When Fe on Ga's site next to S on N's site in wurtzite GaN (space group P63mc) (charge +1, spin 5/2, about C3v symmetry, nucleus: Ga with 3 N at 1.91 Å and 1 S at 2.26 Å, 3.75 Å from the atom with the most spin, mean of 3 alike) is calculated with HSE06 (remark: the isotropic part lacks core polarization), the ⁶⁹Ga principal hyperfine coupling constant (smallest in magnitude) is -0.95 MHz, the ⁶⁹Ga A-tensor eigenvalue of intermediate magnitude is -2.58 MHz and the gallium-69 hyperfine parameter along the principal axis of strongest coupling is -2.96 MHz.